[RPBE on r2SCAN geometries] IrAl (Pm-3m), chromium substitutional on iridium (remark: not checked against measurements): dissolution energy of Cr with elemental bulk Cr and Ir as reference states = 1.40 eV
[DD-PBE0 on r2SCAN geometries] a-SiO2 of ordinary density, built by bond switching, containing one interstitial Co atom, charge state +1, E_F at midgap, averaged over the lowest-energy site of each cell (remark: not checked against measurements; the glass is a bond-switching model): solution energy relative to a free cobalt atom = -1.91 eV
[rev-vdW-DF2 on r2SCAN+rVV10 geometries] borosilicate glass with a 4:15 molar ratio of boron to silicon (model composition Si30B8O72), one NH3 molecule, lowest-energy solute site in one amorphous cell, centred 2.09 Å from the nearest atom of the solute-free host, minimum solute–host separation r(N–B) = 1.65 Å (remark: not checked against measurements; the glass is a bond-switching model): solution energy (relative to the free gas, negative if bound) = -1.03 eV
[r²SCAN] gold dialuminide (Fm-3m), manganese substitutional on gold, chemical-potential range limited by precipitation of the pure elements or by vacancies forming spontaneously, without other compounds as competing phases (remark: not checked against measurements): solution energy of Mn under Au-rich conditions, relative to bulk Mn = 2.02 eV, solution energy of Mn under Al-rich conditions, relative to bulk Mn = 0.57 eV
[PBEsol on rescaled r2SCAN geometries] ruthenia (P42/mnm), bound N–vacancy pair, with the vacancy on the O site,, N adjacent to 3 Ru, relative to the defect-free crystal and gas-phase N2, pure O as reservoir for the removed O (remark: not checked against measurements; run without spin, though r2SCAN would give the crystal moments): solution energy E_sol excluding zero-point energy = 2.23 eV, solution energy with zero-point vibrational energy (ZPVE) evaluated at the r2SCAN level = 2.26 eV
[RPBE on r2SCAN geometries] molybdenum monophosphide (P-6m2), iron substitutional on molybdenum (remark: not checked against measurements): dissolution energy of Fe with elemental bulk Fe and Mo as reference states = 1.13 eV
[PBEsol on r2SCAN geometries] columbium carbide (Fm-3m), palladium substitutional on carbon (remark: not checked against measurements; the ideal crystal is unstable in this method): dissolution energy of Pd with bulk Pd and diamond as reference states = 3.09 eV
[DD-PBE0 on r2SCAN geometries] interstitial Ti in amorphous Si2N2O, charge state +2, E_F at midgap, averaged over the lowest-energy site of each cell (remark: not checked against measurements; a learned potential made the glass; the guest binds to a flaw of the glass in some cells; this method may prefer other sites): solution energy relative to a free titanium atom = -4.23 eV
[r2SCAN+rVV10 on rescaled r2SCAN geometries] titanium monoaluminide (P4/mmm), interstitial helium atom, minimum-energy configuration, He dissolved from the elemental gas (remark: not checked against measurements; run without spin, though r2SCAN would give the crystal moments): solution energy E_sol excluding zero-point energy = 3.53 eV, solution energy with zero-point vibrational energy (ZPVE) evaluated at the r2SCAN level = 3.64 eV
[optB86b-vdW on r2SCAN geometries] tantalum(III) nitride (P-62m), iron substitutional on nitrogen, chemical-potential range limited by precipitation of the pure elements or by vacancies forming spontaneously, without other compounds as competing phases (remark: not checked against measurements; may not be converged with the cell's size): solution energy of Fe under Ta-rich conditions, relative to bulk Fe = 3.62 eV, solution energy of Fe under N-rich conditions, relative to bulk Fe = 6.31 eV
[r2SCAN on r2SCAN+rVV10 geometries] amorphous InGaZnO4, one Ar atom, at one cell's lowest site, centred 1.24 Å from the nearest atom of the undisturbed glass, closest contact Ar to O 2.67 Å (remark: not checked against measurements; a learned potential made the glass; bonds of the glass change): solution energy (relative to the free gas, negative if bound) = 1.63 eV
[PBEsol on rescaled r2SCAN geometries] nickel monosilicide (Pnma), bound C–vacancy pair, with the vacancy on the Ni site,, C with 4 Si and 1 Ni neighbors, incl. vacancy formation, μ_C from CH4 with H2 released, μ_Ni from pure Ni (remark: not checked against measurements): solution energy E_sol excluding zero-point energy = 4.82 eV, solution energy with zero-point vibrational energy (ZPVE) evaluated at the r2SCAN level = 4.28 eV
[r2SCAN+rVV10 on rescaled r2SCAN geometries] titanium monosilicide (Pnma), interstitial bromine atom, preferred site, Br chemical potential from Br2(g) (remark: not checked against measurements; the lowest interstitial has a host atom off its site, which may take a high barrier to reach; in the undisturbed crystal it would dissolve less, bind to vacancies more strongly and perhaps move faster; the small cell strains the interstitial, raising its energy): solution energy E_sol excluding zero-point energy = 6.38 eV, solution energy with zero-point vibrational energy (ZPVE) evaluated at the r2SCAN level = 6.41 eV
[optB86b-vdW on r2SCAN geometries] ditantalum carbide (P-3m1), antimony substitutional on carbon, chemical-potential range limited by precipitation of the pure elements or by vacancies forming spontaneously, without other compounds as competing phases (remark: not checked against measurements): solution energy of Sb under Ta-rich conditions, relative to bulk Sb = 6.66 eV, solution energy of Sb under C-rich conditions, relative to bulk Sb = 8.65 eV
[optB86b-vdW on r2SCAN geometries] Ti2CN (I41/amd), interstitial iron atom, alloy with an ordered atomic arrangement (remark: not checked against measurements): dissolution energy of Fe, referenced to bulk Fe = 5.86 eV
[r²SCAN] interstitial Zn in amorphous TiB2, initially placed in the largest voids and relaxed, averaged over sites (remark: not checked against measurements; a learned potential made the glass; the glass settled further at some sites; an estimate, as the glass settled further at some sites): dissolution energy relative to bulk Zn = 0.37 eV
[r²SCAN] NbN (P-6m2), Ta on Nb's site, rich limits set by the pure elements or spontaneous vacancies, ignoring other compounds (remark: not checked against measurements): solution energy of Ta under Nb-rich conditions, relative to bulk Ta = -0.02 eV, solution energy of Ta under N-rich conditions, relative to bulk Ta = -2.67 eV
[RPBE on rescaled r2SCAN geometries] TiAlN2 (I41/amd), bound B–vacancy pair, with the vacancy on the N site,, V_N-trapped B, 3 Ti/3 Al coordination, V_N formation counted, B delivered by B2H6 with H2 evolved, pure N reference (remark: not checked against measurements): solution energy E_sol excluding zero-point energy = 3.15 eV, solution energy with zero-point vibrational energy (ZPVE) evaluated at the r2SCAN level = 2.86 eV
[r²SCAN] tungsten silicide (I4/mmm), bound F–vacancy pair, with the vacancy on the W site,, F neighboring 1 Si, incl. W vacancy formation, μ_F from HF with H2 as product, μ_W from pure W (remark: not checked against measurements; vacancy energies converge slowly with the cell's size in this crystal): solution energy E_sol excluding zero-point energy = 4.30 eV, solution energy E_sol including zero-point energy = 4.25 eV
[r2SCAN+rVV10 on r2SCAN geometries] extra Ag atom in organosilicate low-k glass (SiCOH) with one methyl group bonded to each Si, charge state +1, E_F at midgap, averaged over the lowest-energy site of each cell (remark: not checked against measurements; the glass is a bond-switching model): dissolution energy relative to bulk Ag = 2.17 eV, solution energy relative to a free silver atom = -1.00 eV
[optB86b-vdW on r2SCAN geometries] Ni2Al3 (P-3m1), rhenium substitutional on aluminum, lowest of the nonequivalent sites, elemental-reference or zero-vacancy-energy bounds for the rich limits, equilibrium with other compounds disregarded (remark: not checked against measurements): solution energy of Re under Ni-rich conditions, relative to bulk Re = 1.56 eV, solution energy of Re under Al-rich conditions, relative to bulk Re = 2.58 eV
[DD-PBE0 on r2SCAN geometries] extra Ta atom in FSG dielectric (SiOF) (7% F), charge state +2, E_F at midgap, averaged over the lowest-energy site of each cell (remark: not checked against measurements; the glass is a bond-switching model): solution energy relative to a free tantalum atom = -3.03 eV
[RPBE on r2SCAN geometries] Mo2C (Pbcn), Nb on Mo's site, rich limits set by the pure elements or spontaneous vacancies, ignoring other compounds (remark: not checked against measurements): solution energy of Nb under Mo-rich conditions, relative to bulk Nb = -0.69 eV, solution energy of Nb under C-rich conditions, relative to bulk Nb = -0.97 eV
[r²SCAN] Ti2AlC (P63/mmc), tungsten substitutional on aluminum (remark: not checked against measurements): dissolution energy of W with elemental bulk W and Al as reference states = 2.51 eV